InAl3Sb2As2 (R3m) | r²SCAN | ρ_calc: 4.459 g/cm³ | avg. NN distance r_NN: 2.567 Å | cell parameter a: 4.253 Å | c lattice constant: 42.02 Å | mean distance d_avg of the 4 nearest atoms from the Sb site: 2.677 Å
CrPt6Bi (P4/mmm) | GGA-PBEsol | ρ_calc: 18.66 g/cm³ | avg. NN distance r_NN: 2.744 Å | cell parameter a: 3.964 Å | c lattice constant: 8.106 Å | mean distance d_avg of the 12 nearest atoms from the Bi site: 2.901 Å
SrGe5Te6 (C2/m) | HSE | ρ_calc: 5.848 g/cm³ | avg. NN distance r_NN: 2.895 Å | cell parameter a: 7.582 Å | lattice parameter b: 12.88 Å | c lattice constant: 7.465 Å | β (conventional cell): 108.7 degrees
InGa2NAsP (Pm), Pm order with 56% unlike pairs | r²SCAN | ρ_calc: 5.335 g/cm³ | avg. NN distance r_NN: 2.202 Å | cell parameter a: 6.591 Å | lattice parameter b: 3.801 Å | c lattice constant: 9.297 Å | β (conventional cell): 90.00 degrees
Pd4In3Sn3 (P2/m) | r²SCAN | ρ_calc: 9.110 g/cm³ | avg. NN distance r_NN: 2.747 Å
C6At6 (P21/c) | r2SCAN+D3(BJ) | ρ_calc: 6.870 g/cm³ | avg. NN distance r_NN: 1.823 Å | cell parameter a: 8.912 Å | lattice parameter b: 4.412 Å | c lattice constant: 18.15 Å | β (conventional cell): 115.5 degrees
Sr3Sc2ZrO9 (P-3m1) | r²SCAN | ρ_calc: 4.627 g/cm³ | avg. NN distance r_NN: 2.225 Å | cell parameter a: 5.832 Å | c lattice constant: 7.163 Å | mean distance d_avg of the 6 nearest atoms from the Zr site: 2.064 Å
GaVSe4 (P2_12_12) | GGA-PBEsol | ρ_calc: 5.976 g/cm³ | avg. NN distance r_NN: 2.446 Å
VPt3 (P6_3/mmc) | r²SCAN | ρ_calc: 17.93 g/cm³ | avg. NN distance r_NN: 2.716 Å | cell parameter a: 5.503 Å | c lattice constant: 4.492 Å | mean distance d_avg of the 12 nearest atoms from the Pt site: 2.754 Å
MgVS2 (C2/m) | GGA-PBEsol | ρ_calc: 3.609 g/cm³ | avg. NN distance r_NN: 2.493 Å | cell parameter a: 5.998 Å | lattice parameter b: 3.612 Å | c lattice constant: 6.281 Å | β (conventional cell): 109.5 degrees
VSn3S7Te (P3m1) | r2SCAN+rVV10 | ρ_calc: 4.595 g/cm³ | avg. NN distance r_NN: 2.561 Å | cell parameter a: 3.639 Å | c lattice constant: 23.93 Å | mean distance d_avg of the 6 nearest atoms from the V site: 2.446 Å
Cs2H2SSe (P-1), P-1 order with 100% unlike pairs | GGA-PBEsol | ρ_calc: 3.388 g/cm³ | avg. NN distance r_NN: 2.008 Å | cell parameter a: 7.260 Å | lattice parameter b: 7.285 Å | c lattice constant: 7.795 Å
Pb3Zn3S2Se4 (P-3m1) | r²SCAN | ρ_calc: 7.237 g/cm³ | avg. NN distance r_NN: 2.803 Å | cell parameter a: 3.983 Å | c lattice constant: 20.00 Å | mean distance d_avg of the 6 nearest atoms from the Zn site: 2.722 Å
Ta4VC4 (I4/m) | r²SCAN | ρ_calc: 12.88 g/cm³ | avg. NN distance r_NN: 2.101 Å | cell parameter a: 6.897 Å | c lattice constant: 4.459 Å | mean distance d_avg of the 4 nearest atoms from the V site: 2.130 Å
scandium pyrosilicate (Sc2Si2O7) (P2_1/c) | r²SCAN | ρ_calc: 3.404 g/cm³ | avg. NN distance r_NN: 1.708 Å | cell parameter a: 4.686 Å | lattice parameter b: 10.20 Å | c lattice constant: 5.303 Å | β (conventional cell): 96.70 degrees; vs measured: Sc2Si2O7 (C2/m): density 3.39 g/cm³
Ni8AuPdSn2 (P3m1) | GGA-PBEsol | ρ_calc: 10.95 g/cm³ | avg. NN distance r_NN: 2.511 Å | cell parameter a: 4.161 Å | c lattice constant: 10.21 Å | mean distance d_avg of the 8 nearest atoms from the Pd site: 2.590 Å
Ge2SiN4 (Fd-3m), -2.25% biaxial strain in the (001) plane | GGA-PBEsol | ρ_calc: 5.956 g/cm³ | avg. NN distance r_NN: 1.830 Å | shortest bond length from N to its first coordination sphere: 1.780 Å | maximum first-shell bond length around nitrogen: 2.010 Å | out-of-plane strain normal to (001): 1.773 %
ordered NbSe0.5S0.5 (Fmm2) | r²SCAN | ρ_calc: 7.369 g/cm³ | avg. NN distance r_NN: 2.560 Å | cell parameter a: 6.738 Å | lattice parameter b: 6.793 Å | c lattice constant: 23.39 Å
Cu3In2 (Cmce) | r²SCAN | ρ_calc: 8.608 g/cm³ | avg. NN distance r_NN: 2.520 Å | cell parameter a: 5.162 Å | lattice parameter b: 8.472 Å | c lattice constant: 7.415 Å | minimum distance from Cu to any other atom: 2.425 Å
MgScAu4Zn2 (R3m), R3m order with 75% unlike pairs | r²SCAN | ρ_calc: 12.02 g/cm³ | avg. NN distance r_NN: 2.745 Å | cell parameter a: 4.553 Å | c lattice constant: 45.59 Å
Ag7Cu (Fm-3m) | r²SCAN | ρ_calc: 10.21 g/cm³ | avg. NN distance r_NN: 2.866 Å | cell parameter a: 8.107 Å | mean distance d_avg of the 12 nearest atoms from the Ag site: 2.866 Å
Ti4B2SnPb (P2/m) | r²SCAN | ρ_calc: 6.824 g/cm³ | avg. NN distance r_NN: 2.417 Å | cell parameter a: 5.674 Å | lattice parameter b: 3.271 Å | c lattice constant: 7.317 Å | β (conventional cell): 105.0 degrees
AlGaSnBi2 (P4_2/mmc) | GGA-PBEsol | ρ_calc: 8.265 g/cm³ | avg. NN distance r_NN: 2.995 Å | cell parameter a: 3.811 Å | c lattice constant: 17.52 Å
VRe (Pm-3m) | r²SCAN | ρ_calc: 14.28 g/cm³ | avg. NN distance r_NN: 2.616 Å | cell parameter a: 3.021 Å | minimum distance from Re to any other atom: 2.616 Å
AgZnSbO4 (I-4) | HSE | ρ_calc: 5.018 g/cm³ | avg. NN distance r_NN: 1.967 Å | cell parameter a: 5.226 Å | mean distance d_avg of the 4 nearest atoms from the Sb site: 1.882 Å
lithium nickel dioxide (LiNiO2) (C2/c) | r²SCAN | ρ_calc: 4.540 g/cm³ | avg. NN distance r_NN: 1.902 Å | cell parameter a: 10.04 Å | lattice parameter b: 2.935 Å | c lattice constant: 4.898 Å | β (conventional cell): 98.41 degrees; vs measured: LiNiO2 (R-3m): density 4.8 g/cm³
Zn2Ga2S5 (P6_3/mmc) | r2SCAN+rVV10 | ρ_calc: 4.121 g/cm³ | avg. NN distance r_NN: 2.322 Å | cell parameter a: 3.647 Å | c lattice constant: 30.12 Å | mean distance d_avg of the 7 nearest atoms from the Zn site: 2.577 Å
CsYMnCl6 (P-31m) | HSE | ρ_calc: 2.700 g/cm³ | avg. NN distance r_NN: 2.693 Å | cell parameter a: 6.966 Å | c lattice constant: 14.33 Å
AuSbO2 (R-3m) | r²SCAN | ρ_calc: 8.956 g/cm³ | avg. NN distance r_NN: 2.210 Å | cell parameter a: 3.426 Å | c lattice constant: 19.19 Å | mean distance d_avg of the 6 nearest atoms from the Au site: 2.212 Å
La3Ru2NiSn3 (P-62m) | r²SCAN | ρ_calc: 8.495 g/cm³ | avg. NN distance r_NN: 2.898 Å | cell parameter a: 7.440 Å | c lattice constant: 4.215 Å | mean distance d_avg of the 9 nearest atoms from the Ru site: 3.007 Å
Au2AlFeO4 (R-3m) | r²SCAN | ρ_calc: 9.582 g/cm³ | avg. NN distance r_NN: 2.001 Å | cell parameter a: 2.965 Å | c lattice constant: 36.94 Å | mean distance d_avg of the 6 nearest atoms from the Fe site: 2.017 Å
LiBaCoH6 (F-43m) | HSE | ρ_calc: 3.383 g/cm³ | avg. NN distance r_NN: 1.790 Å | cell parameter a: 7.434 Å | mean distance d_avg of the 12 nearest atoms from the Li site: 2.647 Å